Computed values

PBEsol on HSE06 geometries gives an O vacancy with added N (charge -1; 0.3 Å into the orthorhombic Hf0.5Zr0.5O2 from the interface; nearest its centre are N at 0.0 Å, Si at 1.6 Å and Hf at 2.0 Å) in a stack of orthorhombic-phase (100) Hf0.5Zr0.5O2 on top of a-SiO2 (remark: atoms' shifts narrowly missed their lab check; one small model of the interface; the alloy is an ordered stand-in) an initial-state Si 2p binding-energy shift caused by the defect (one atom 1.6 Å from the defect's centre) of -0.89 eV, an initial-state Hf 4f binding-energy shift caused by the defect (one atom 2.0 Å from the defect's centre) of -0.63 eV, an initial-state Zr 3d binding-energy shift caused by the defect (one atom 2.1 Å from the defect's centre) of -0.73 eV, an initial-state O 1s binding-energy shift caused by the defect (one atom 2.6 Å from the defect's centre, the 3rd highest in value of 3 sorts there) of -0.48 eV, an initial-state O 1s binding-energy shift caused by the defect (one atom 2.6 Å from the defect's centre, the 2nd highest in value of 3 sorts there) of -0.31 eV and an initial-state O 1s binding-energy shift caused by the defect (one atom 2.6 Å from the defect's centre, the highest in value of 3 sorts there) of -0.22 eV. DD-r²SCAN predicts that Ag on Ge's site in rutile GeO2 (space group P42/mnm) (net spin 1 μB at charge 0 and 2 μB at charge -1) (remark: such values missed their lab check) has a relaxation energy (charge 0, from the geometry of charge -1) of 0.91 eV, a Huang Rhys factor (charge 0, from the geometry of charge -1) of 13, an effective phonon energy (charge 0, along the 0/-1 configuration coordinate) of 65 meV, a relaxation energy (charge -1, from the geometry of charge 0) of 1.01 eV, a Huang Rhys factor (charge -1, from the geometry of charge 0) of 14 and an effective phonon energy (charge -1, along the 0/-1 configuration coordinate) of 66 meV. HSE06 (partly with r²SCAN force constants) + T-matrix predicts that a Ga substitutional on Al in AlN (uncharged) (remark: not checked against measurements) has a lowest resonant phonon-scattering frequency (sharp or broad, from the scattering phase shifts) of 5.9 THz. HSE gives a substitutional In dopant neighboring a substitutional S dopant in Si (charge 0, spin 1/2, about C3v symmetry, nucleus: Si with 3 Si at 2.34 to 2.35 Å and 1 S at 2.39 Å, with the most spin, mean of 3 alike) (remark: probably depends on the cell's size; the isotropic part lacks core polarization) an isotropic ²⁹Si hyperfine coupling a of -37.8 MHz and an axial ²⁹Si hyperfine coupling b (A∥ = a + 2b) of -12.2 MHz. r²SCAN gives an extra Ga atom in amorphous Ti42Si8N50 (relaxed from the largest voids, mean over sites) (remark: a learned potential made the glass) a Bader charge of Ga (at rest) of 0.27 e, a Bader volume of Ga (at rest) of 16.9 Å³, a magnetic moment of Ga (at rest) of 0 μB and a distance from Ga to its nearest atom (at rest) of 2.11 Å. r²SCAN on HSE06 geometries gives a B substitutional on Ga neighboring a Mn substitutional on Ga in GaN (charge 0, spin 2, about C1 symmetry, nucleus: Mn with 4 N at 1.98 to 2.00 Å, part of the defect and with the most spin) (remark: not checked against measurements) a quadrupole coupling eQVzz/h of ⁵⁵Mn of -19.7 MHz. rev-vdW-DF2 predicts that CH3-precovered (7.8 nm⁻²), Si-terminated NbSi2(10-12) with adsorbed SiH2Cl (in-plane cell area 1.53 nm²) (remark: the surface itself rearranges; the layer rearranges into a higher form than its reference, and a lower one may exist; may include a further rebuilding of the surface) has a shortest bond from adsorbate Si to surface Nb of 2.62 Å, a shortest bond from adsorbate Si to surface Si of 2.73 Å, a shortest bond from adsorbate H to surface Nb of 1.88 Å, a longest Si-H bond length within the adsorbate of 1.70 Å and a Si-Cl bond length within the adsorbate of 2.17 Å. HSE gives a Ge substitutional on Y neighboring a H interstitial in cubic O3Y2 (lowest-energy structure taken separately for each charge) (remark: not checked against measurements) a relaxation volume (charge 0) of 7.6 Å³, a slope of the formation energy with tensile biaxial strain in the (001) plane (charge 0, minimum over orientations) of -100 meV/%, a slope of the formation energy with tensile biaxial strain in the (001) plane (charge 0, maximum over orientations) of -23 meV/%, a slope of the formation energy with tensile strain under uniaxial stress along [110] (charge 0, minimum over orientations) of -45 meV/% and a slope of the formation energy with tensile strain under uniaxial stress along [110] (charge 0, maximum over orientations) of 7 meV/%. HISS gives interstitial O near the interface of HfSiO4 on Si(001) (0.5 Å into the Si from interface 2, the lower (001) face of Si against HfSiO4, bonded to 3 Si at charge +2, bonded to 2 Si at charge -2) (remark: one site in one model; its rebonding leaves an atom further out short of a bond; the same calculation in HSE06 missed its lab check) an effective correlation energy U (charge -1) of -3.11 eV. G0W0@ωB97X-D3(BJ)//ωB97X-D3(BJ) gives gaseous MoOBr3 (name: tribromooxomolybdenum) (remark: not checked against measurements) a binding energy of occupied level 13 (counted from the highest, with levels of like energy grouped) of 14.7 eV, a binding energy of occupied level 14 (counted from the highest, with levels of like energy grouped) of 14.8 eV, a binding energy of occupied level 15 (counted from the highest, with levels of like energy grouped) of 24.4 eV and a binding energy of occupied level 16 (counted from the highest, with levels of like energy grouped) of 29.1 eV. r²SCAN+rVV10 gives layered hexagonal (held flat) AlN with Nd on 4.17% of the cation sites (stress-free, one quasi-random Al46Nd2N48 cell) a mean Bader charge of Al of 2.52 e, a mean Bader charge of Nd of 1.82 e and a mean Bader charge of N of -2.49 e. GGA-PBEsol gives a kink in the step along [1-11] on the (110) surface of Ta (space group Im-3m) (unreconstructed, from vicinal (17 14 -5), kink spacing 12.3 Å, terrace width 9.6 Å, averaged over Ta atoms with coordination number 12 (cutoff 3.41 Å)) an outward displacement from the bulk site (normal to the vicinal surface) of 0.05 Å, a mean change in its bond lengths from the bulk of -0.3 % and a centre of its occupied d states (relative to the Fermi level) of -1.67 eV. HSE06 ΔSCF on r²SCAN geometries predicts that the nearest metal to an H on metal at an O vacancy holding one H (charge -1; with two electrons trapped on metals) in amorphous InGaZnO4 of low density (4.75 g/cm³) (remark: not checked against measurements; a learned potential made the glass; without the cell's charged background, about 0.2 eV higher per unit of positive charge; some sites may ionize in a larger cell; most sites are probably less stable than at charge +1) has a core-level Zn 2p binding-energy shift (relative to its element's mean in the defect-free film, mean over 5 sites where that is Zn) of -0.18 eV, a core-level Zn 2p binding-energy shift (relative to its element's mean in the defect-free film, lowest of 5 sites where that is Zn) of -0.84 eV and a core-level Zn 2p binding-energy shift (relative to its element's mean in the defect-free film, highest of 5 sites where that is Zn) of 0.30 eV. HSE06-D3(BJ) gives the band of the O-H stretch of weakly hydrogen-bonded OH bonded to Hf and Si (one mode per cell) at the reacting site after the step O-HfBr3* + NH3 → O-HfBr2(NH2)* + HBr (earlier: HfBr4 binds at O-H and loses Br as HBr) on SiO2(101) (α-cristobalite, 4.9 single silanols/nm²) (in-plane cell area of 1.6 nm²) (remark: such values missed their lab check in r2SCAN+rVV10; the product may have lower forms) a harmonic wavenumber of 3735 cm-1. HSE06 on r²SCAN geometries predicts that an O atom (bonded to 1 In, 1 Ga and 2 Zn; 3.51 Å from the defect) at an O vacancy (charge +2; the missing O was bonded to 2 In and 1 Zn; nearest metals In at 2.3 Å, Zn at 2.6 Å, Zn at 2.8 Å, In at 2.9 Å and Zn at 3.2 Å) in amorphous In-Ga-Zn oxide (In:Ga:Zn = 2:1:2) (remark: such values missed their lab check; a learned potential made the glass) has a quadrupole coupling C_Q of ¹⁷O of 1.16 MHz. optB88-vdW//rev-vdW-DF2 gives Ru(dmbd)(CO)2 adsorbed on Al/Ru-terminated RuAl(110) (dmbd: 2,3-dimethylbutadiene) (remark: the same calculation in rev-vdW-DF2 missed its lab check) a formation energy (against Ru(s), CH4(g), H2O(g) and H2(g)) of 6.30 eV. r²SCAN+rVV10 on r²SCAN geometries gives an extra W atom in organosilicate glass (SiCOH) with CH2 as a quarter of its bridges (charge q = +1, EF − E_VBM = Eg/2, mean of the per-cell minimum-energy sites) (remark: not checked against measurements; the glass is a bond-switching model) a solution energy (against bulk W) of 5.62 eV and a solution energy (against a free W atom) of -2.74 eV. harmonic transition-state theory on RPBE//rev-vdW-DF2 gives the reaction Rh(hfac)(CO)2* → Rh(CO)2* + hfac* on Rh(211) precovered with 5.6 O per nm² (1.78 nm² cell, hfac: hexafluoroacetylacetonate) (remark: may be too fast, as any rise to the separated fragments isn't counted; DFT didn't follow the whole path) a log10 of the reaction probability per collision from the gas (300 °C, if the layer doesn't block it) of -18.2. HSE predicts that a substitutional N dopant neighboring a H interstitial in diamond (C) (spin state with total moment 1 μB for defect charge +1 and 0 μB for defect charge 0) (remark: such values missed their lab check) has an emission width at 0 K (electron capture at charge +1) of 0.65 eV. ωB97X-D3(BJ) predicts that the gas-phase protolysis WCl6 + HCOOH → W(HCOO)Cl5 + HCl has a reaction entropy at 298 K and 1 bar of 8.4 J/(mol K). ωB97X-D3(BJ) predicts that the gas-phase ligand exchange Cu(P(CH3)3)(acac) + Al(CH3)3 → Cu(P(CH3)3)(CH3) + Al(acac)(CH3)2 (acac: acetylacetonate) has an activation entropy at 298 K and 1 bar (from separated reactants, singlet path) of -211.7 J/(mol K) and a zero-point contribution to the activation enthalpy (from separated reactants, singlet path) of 8.5 kJ/mol. rev-vdW-DF2 predicts that C diffusion into the Ru(10-11) surface (1.5 C atoms per nm², from the lowest-energy adsorption site to the lowest-energy subsurface site at depth ≤ 2.15 Å) (remark: this method missed its lab check) has an overall barrier (without zero-point energy) of 1.69 eV, a zero-point correction to the barrier of -0.02 eV and a rate prefactor (300 °C) of 8.5e+12 s⁻¹. TASK gives a Ge vacancy near the SiO2/Si0.5Ge0.5(001) interface (Si0.5Ge0.5 strained to Si) (4.9 Å into Si0.5Ge0.5 from interface 1, local environment 2 Ge + 2 Si) (remark: one site in one model; shallow levels aren't counted; the defect moves or rebonds away from this site; its rebonding leaves an atom further out short of a bond) a stable charge with the Fermi level at the VBM of Si0.5Ge0.5 of -1 e and a stable charge with the Fermi level at the CBM of Si0.5Ge0.5 of -2 e. r²SCAN+rVV10 gives a short-circuited Ir(111)/Hf0.5Zr0.5O2(111)/Ir(111) capacitor with the film in the ferroelectric Pca2_1 phase (6 cation planes thick, ordered alloy, fcc Ir strained to fit the film, abrupt single-domain model, polarization counted from cubic fluorite, with 1/2 O added and 1/2 H added for each outermost cation at its top interface, polarized away from the top interface, at the interface that the polarization points away from) (remark: not checked against measurements) an areal density of contacts from the film's Zr to the electrode's Ir of 4.4 per nm², a shortest length of contacts from the film's Zr to the electrode's Ir of 3.77 Å and a mean length of contacts from the film's Zr to the electrode's Ir of 3.78 Å.